DFT results

bare Ir(111) surface, ordered monolayer of the thiol C7H8S (R-SH → RS* + ½ H2, R = benzyl), 5.24 molecules per nm², 2 per cell / optB88-vdW on rev-vdW-DF2 geometries (remark: not checked against measurements; noisy by about 0.05 eV) / Φ<sub>bare</sub> 5.77 eV
bare RuAl(110) surface, ordered monolayer of the carboxylic acid C13H10O2 (R-COOH → RCOO* + ½ H2, R = biphenyl-4-yl), 3.99 molecules per nm², 2 per cell / optB88-vdW on rev-vdW-DF2 geometries (remark: not checked against measurements; r2SCAN+rVV10's magnetism here may be an artefact; noisy by about 0.05 eV) / Φ<sub>bare</sub> 4.91 eV
bare Pt(111) surface, ordered monolayer of the phosphonic acid C12H27O3P (R-PO(OH)2 → RPO3* + H2, R = dodecyl), 3.75 molecules per nm², 1 per cell / optB88-vdW on rev-vdW-DF2 geometries (remark: not checked against measurements; noisy by about 0.05 eV) / Φ<sub>bare</sub> 6.00 eV
bare Rh(111), ordered monolayer of the alcohol C10H5F17O (R-OH → RO* + ½ H2, R = 1H,1H,2H,2H-perfluorodecyl), 2.68 molecules per nm², 1 per cell / optB88-vdW on rev-vdW-DF2 geometries (remark: not checked against measurements; noisy by about 0.05 eV) / Φ<sub>bare</sub> 5.46 eV
bare Al(111), ordered monolayer of the carboxylic acid C7HF5O2 (R-COOH → RCOO* + ½ H2, R = pentafluorophenyl), 4.15 molecules per nm², 2 per cell / BEEF-vdW on rev-vdW-DF2 geometries (remark: not checked against measurements) / Φ<sub>bare</sub> 4.27 eV
bare Cu(110) surface, ordered monolayer of the thiol C4H10S (R-SH → RS* + ½ H2, R = butyl), 5.58 molecules per nm², 1 per cell / rev-vdW-DF2 (remark: not checked against measurements) / Φ<sub>bare</sub> 4.73 eV